DFT results

Compound, Space group, Case, Functional, Remark, Result
CaLaPtSi, Pm, -, PBEsol, -, formation energy from the elements -0.8 eV atom⁻¹
Ag4Zn2Al, Cmmm, "Si substituting for Al, 1 in 4", r²SCAN+SOC, doubtful, DOS within ~0.4 eV of EF 0.251 states/eV per atom